crystal	case	method	remark	bond length Si-N (the shortest at the defect) [Å]
GaN	Si_Ga–V_Ga center, charge -2, C1 symmetry	HSE06 at r²SCAN's lattice	the defect has a further local mode, which wasn't calculated	1.688